With r²SCAN + T-matrix and Boltzmann transport, we obtain for a palladium interstitial in diamond cubic Si (N_defect = 1E+20 cm-3, zero defect charge) (remark: this method missed its lab check; rough, as an atom is too loosely held to be harmonic) a phononic thermal conductivity kph at 200 K of 77.8 W/(m K), a phononic thermal conductivity kph at 400 K of 51.5 W/(m K) and a phononic thermal conductivity kph at 600 K of 38.6 W/(m K). With r²SCAN+rVV10//rev-vdW-DF2, we obtain for the elementary step CO2* → CO* + O* on Si-terminated WSi2(112) (tetragonal phase) at an initial O* coverage of 12.9 nm⁻² (slab cell with a surface area of 1.24 nm²) (remark: the same calculation in rev-vdW-DF2 missed its lab check on clean surfaces' barriers; the surface itself rearranges; the layer rearranges into a higher form than its reference, and a lower one may exist; may include a further rebuilding of the surface) a barrier height from the adsorbed reactant to the transition state of 1.30 eV, an ETS − E(separately adsorbed products) of 1.87 eV, an ETS − E(gas-phase reactant) of 0.09 eV and a transition-state destabilization relative to the clean surface, both energies referenced to the gas (positive = less stable) of 0.49 eV. Calculations on a lone Mo atom adsorbed on Al(111) with both in-plane lattice constants expanded by 3% with RPBE (remark: the same calculation in r2SCAN+rVV10 missed its lab check on metal adatoms; functionals disagree on its spin) yield an Eb of the adatom relative to the free atom (negative = bound) of -3.197 eV. With rev-vdW-DF2, we obtain for the elementary step CH2CHCC* + * → CHCHCC* + H* on Ni2Al3(10-11) with Al termination a transition-state C–H bond length for the bond being broken of 1.84 Å, a magnitude of the imaginary vibrational wavenumber at the saddle point, slab kept rigid of 787 cm^-1, a Bader charge on the adsorbate in the transition state (net) of -3.73 e and a ZPE difference between transition state and initial state of -0.19 eV. With transition-state theory on r²SCAN+rVV10 with PBEsol's prefactor, we obtain for a single Ag adatom at an A step (with a square microfacet) of Pt(111) (remark: this method missed its lab check on barriers; the slab's magnetism may be an artefact) a step-edge diffusion hop rate per path along the lower side of the step at 25 °C of 2.5e+06 s⁻¹, a step-edge diffusion hop rate per path along the lower side of the step at 100 °C of 4.3e+07 s⁻¹, a step-edge diffusion hop rate per path along the lower side of the step at 250 °C of 1.1e+09 s⁻¹ and a step-edge diffusion hop rate per path along the lower side of the step at 400 °C of 6.5e+09 s⁻¹. Calculations on the etch step (*F)2(*O)(*OH)2AlF → the surface without it + AlF3(g) (AlF3 leaving; once the site has reacted with 3 HF) on adsorbate-free α-Al2O3(1-102) (A_cell = 1.22 nm²) with rev-vdW-DF2//r²SCAN+rVV10 (remark: not checked against measurements; it's only for a move to another site; other bonds change too) yield an energy change to the adsorbed products prior to desorption of 0.36 eV. With r²SCAN+rVV10, we obtain for a single Al adatom on bare monoclinic HfO2(-111) a shortest adatom–O bond length at the saddle point of the hop with the lowest activation energy of 2.13 Å, an adatom z coordinate at the saddle point of the easiest hop, with the clean surface's topmost atom at z = 0 of 0.87 Å, a Bader charge at the transition state of the lowest-barrier hop of 0.51 e and an absolute value of the Hirshfeld-projected spin moment on the adatom, easiest-hop TS of 0.32 μB. With RPBE//rev-vdW-DF2, we obtain for the CH4/IrAl(110) adsorption system (Al/Ir-terminated, 7.8 CH3/nm² preadsorbed) (slab cell with a surface area of 1.02 nm²) (remark: the same calculation in rev-vdW-DF2 missed its lab check on clean surfaces) an adsorbate binding energy (negative = attractive) of 0.04 eV and a change in adsorption energy relative to the clean surface (positive = weaker binding) of -0.01 eV. With r²SCAN+rVV10, we obtain for the reaction H(g) + NH2* → NH* + H2(g) (abstraction by a radical) at a surface C atom on diamond (110) face with all other surface sites capped by H atoms (H on an adjacent C, 1.07 nm² surface cell) a TS distance between the two H atoms that become bonded of 0.99 Å, a R(N-H) in the transition-state geometry, bond broken of 1.23 Å and a lower bound on the imaginary mode frequency at the first-order saddle point of 1236 cm^-1. With r²SCAN, we obtain for an O atom (bonded to 2 Ga and 1 Zn; 2.81 Å from the defect) at an O vacancy holding one H (charge -1; as H on metal; the missing O was bonded to 2 Ga and 1 Zn; nearest metals Ga at 1.7 Å, Zn at 2.0 Å, Ga at 2.5 Å, Zn at 3.0 Å and Ga at 3.1 Å) in amorphous oxide of Ga and Zn in the atomic ratio 2:1 (remark: not checked against measurements; a learned potential made the glass; metals trap two of the electrons; without the cell's charged background, about 0.2 eV higher per unit of positive charge; with the core hole its sign may differ) an initial-state chemical shift of the O 1s binding energy from its mean in the defect-free film of -0.09 eV and an initial-state O 1s core-level shift (CLS) from the same atom's binding energy in the pristine structure of 0.01 eV. With r²SCAN, we obtain for an extra S atom in amorphous Ti35Al15N50 (in one cell, at the most stable site, with nearby atoms Al 2.33, Ti 2.46, Ti 2.50, Ti 2.55, Ti 2.57, Ti 2.69 Å away, without zero-point energy) (remark: not checked against measurements; a most stable site has a host atom moved to another place, and a lower one may have been missed; a learned potential made the glass) a solution energy per atom at the most stable site relative to triplet S2 gas of -2.03 eV. With r²SCAN, we obtain for interstitial H in amorphous In-W-Zn oxide (In:W:Zn = 3:1:2) (charge -1, with H bonded to Zn at 1.73 Å, In at 1.76 Å, In at 2.40 Å, and 2.34 Å from the nearest O) (remark: a learned potential made the glass; this method's wavenumbers just missed their lab check) a frequency of the highest harmonic H mode of 1750 cm^-1 and a net atomic charge of H from Bader analysis of -0.42 e. With PBEsol at r²SCAN's lattice, we obtain for a complex of a sulfur-on-nitrogen substitution and a scandium-on-gallium substitution in wurtzite GaN in P63mc, hexagonal (charge +1, C3v symmetry, local vibrational mode: the highest of 2, 2-fold degenerate, in a phonon gap) (remark: its lab check passed, but had no case like this) a harmonic wavenumber ν̃ of 383 cm^-1. With RPBE-D3//r²SCAN+rVV10, we obtain for HNMe2 adsorbed on hydroxylated monoclinic ZrO2(-111), with 2.3 terminal OH, 2.3 bridging OH and 2.3 H2O per nm² (molecular adsorption, coverage 0.75 nm⁻²) (remark: not checked against measurements) an electronic adsorption energy ΔE_ads, exothermic negative of -1.10 eV. Calculations on an O atom (bonded to 4 Zn; 2.58 Å from the defect) at an O vacancy holding one H (charge -1; as H on metal; the missing O was bonded to 1 Ga and 3 Zn; nearest metals Zn at 1.5 Å, Ga at 1.7 Å, Zn at 2.0 Å, Zn at 2.3 Å and Ga at 3.4 Å) in In-Ga-Zn oxide (amorphous, 1:3:6 metal atomic ratio) with r²SCAN (remark: such values missed their lab check; a learned potential made the glass; metals trap two of the electrons, and in HSE06 such forms are almost never as stable as charge +1; the sign means little, as η is near 1) yield a ¹⁷O QCC (C_Q) of 2.53 MHz and an electric field gradient asymmetry parameter of 0.97. With HSE06, we obtain for a complex of an aluminum-on-yttrium substitution and a zirconium-on-yttrium substitution in cubic Y2O3 (charge 0, spin 1/2, on the Y site with 6 O at a mean 2.28 Å and the Y site with 6 O at a mean 2.28 Å, about C1 symmetry, nucleus: Y with 6 O at 2.22 to 2.46 Å, 3.79 Å from the atom with the most spin) a site spin magnetisation (Voronoi-cell integration) of 0.186 electrons, a site-projected net spin of s character (PAW sphere) of 0.010 electrons, a local p-channel spin population (PAW-sphere projection) of 0.032 electrons, a d-orbital spin population in the atom's PAW sphere of 0.078 electrons and a f-orbital spin population in the atom's PAW sphere of 0.004 electrons.